At the r2SCAN+SOC level, monoclinic Ga4Au4Sc2YLa (C2/m, monoclinic) shows an average DOS within approximately ±0.4 eV of the Fermi level of 0.428 states/eV per atom.